{"compound": "ZnHf(BO₃)₂", "space_group": "R-3", "method": "r²SCANh", "theoretical Eg [eV]": 6.25}